Q: What does r²SCAN+rVV10 give for tetragonal Cl1 Cs1 F2 Pb1 (P4/mbm)?
A: The magnetic moment is 0.00 μB/atom.

Task: estimate the rev-vdW-DF2 result for monoclinic As1 Bi1 Sn1 Te1 (P21/m).
Answer: magnetic moment 0.00 μB/atom

Task: estimate the PBE result for tetragonal As1 Sb1 U1 (P4/nmm).
Answer: formation energy -0.51 eV/atom

Task: estimate the r²SCAN+U result for tetragonal Ba2 Cu1 O6 U1 (I4/m).
Answer: density 7.50 g/cm³ and energy above competing phases 22 meV/atom

Q: What does PBEsol give for hexagonal LaSi2 (lanthanum disilicide) (P6/mmm)?
A: The logarithmic mean energy of the phonons that couple is 17.5 meV, the London penetration depth without defects is 45 nm, the coherence length without defects is 40 nm, the spread of the superconducting gap over the Fermi surface is 21 % and the product of λ and the phonons' mean square energy is 580 meV².

Q: What does r²SCAN+U give for Ca2NiTcO6 (P21/c)?
A: The formation energy is -2.32 eV/atom.

Task: estimate the r2SCAN result for tetragonal Eu1 H1 N2 W1 (P4/mmm).
Answer: formation energy -0.82 eV/atom

Q: What does r2SCAN give for tetragonal Au2 Nb2 W1 (P4/nmm)?
A: The calculated band gap is 0.00 eV.

Q: What does r2SCAN give for tetragonal Fe2 La1 Si2 (I4/mmm)?
A: The density is 5.94 g/cm³, the cohesive energy is 5.00 eV/atom and the states at Fermi level is 0.533 per eV per atom.

Task: estimate the r²SCAN+rVV10 result for triclinic Cl12 Re1 Te2 (P-1).
Answer: formation energy -0.85 eV/atom

Q: What does r²SCAN+U give for monoclinic As1 Cr1 Ni1 O5 (C2/c)?
A: The calculated band gap is 2.05 eV.

Q: What does PBE give for orthorhombic SmAlO3 (samarium orthoaluminate) (Pnma) (remark: 4f levels left out)?
A: The calculated least direct gap is 4.83 eV.